Computed values

* MgPb2Sn2Te5 (#160): SevenNet-0 (machine-learned potential) formation energy -0.46 eV atom⁻¹
* TaNbIr (#69): PBEsol formation energy -0.38 eV atom⁻¹